When the yttrium nitride YN in P6_3/mmc, #194 ([1-100]–[11-20] shear strain: +3%) is calculated with GGA-PBEsol (remark: doubtful), the static dielectric constant ε0 is 66.0.
We ran GGA-PBEsol on IrPtCu2 in P4mm and found that its DOS within ~0.2 eV of EF is 0.984 states/eV per atom, its Fermi-surface average of vF is 3.219 10⁵ m/s, its Voigt–Reuss–Hill shear modulus is 92.10 GPa, its VRH-averaged elastic modulus E is 244.4 GPa, its second-order elastic constant C11 is 392.8 GPa and its second-order elastic constant C12 is 153.9 GPa.